First-principles data

r²SCAN+rVV10 run on α-cristobalite SiO2(101) with 4.9 single silanols per nm², etch step (*O)SiF3 + FNO(g) → *ONO + SiF4(g) (FNO breaking the last Si-O back bond; once the site has reacted with 2 HF), 1.63 nm² cell finished: E_HOMO (slab, before reaction, vs. vacuum) = -8.26 eV, energy of the lowest unoccupied state of the initial slab, referenced to vacuum = -1.62 eV, position of the slab's highest occupied electronic level after the step and loss of any gaseous product (vacuum level set to zero) = -8.03 eV, slab LUMO energy vs. vacuum after reaction, with any gas-phase product removed = -4.47 eV
r²SCAN+rVV10 run on short-circuited Ni(001)/PbZr0.5Ti0.5O3(001)/Ni(001) capacitor with a tetragonal P4mm film, 16 cation planes thick, ending in (Zr,Ti)O2 below and PbO above, ordered alloy, fcc Ni strained to fit the film, single domain, polarized toward the top interface, planes counted from the interface that the polarization points away from (remark: not checked against measurements) finished: mean net Bader charge on the cations of cation layer 13 = 2.46 e, mean net Bader charge on the cations of cation layer 14 = 1.40 e, mean net Bader charge on the cations of cation layer 15 = 2.45 e, mean net Bader charge on the cations of cation layer 16 = 0.90 e
PBEsol ΔSCF on HSE06 geometries run on structural model 2 of SiO2 on (111)-oriented Si, Si atom (bonded to 1 O at 1.55 Å and 3 Si at 2.36 to 2.41 Å; 1.5 Å from the defect's centre; 0.7 Å into the Si from the interface) at an O dangling bond (backed by one Si) (charge -1; 0.8 Å into the amorphous SiO2 from the interface) in a stack (remark: atoms' shifts narrowly missed their lab check; one small model of the interface; the frozen core made Si's shifts 12% too large in test molecules) finished: Si 2p core-level shift relative to the mean binding energy inside defect-free Si = -0.77 eV, initial-state contribution to the Si 2p core-level shift relative to the mean line position inside the defect-free Si = -1.23 eV, final-state component of the Si 2p CLS (vs. defect-free Si interior average) = 0.46 eV
r2SCAN run on amorphous In-Ga-Zn-O (In:Ga:Zn = 1:3:2), Ga atom (bonded to 4 O; to 5 O without the defect; 2.38 Å from the defect) at an O vacancy holding one H (charge -1; as H on metal; the missing O was bonded to 2 Ga and 2 Zn; nearest metals Ga at 1.8 Å, Zn at 2.2 Å, Ga at 2.4 Å, Zn at 3.3 Å and Ga at 3.6 Å) (remark: such values missed their lab check; a learned potential made the glass; metals trap two of the electrons, and in HSE06 such forms are almost never as stable as charge +1) finished: ⁷¹Ga quadrupolar coupling constant C_Q = 21.4 MHz, quadrupole asymmetry parameter η = 0.06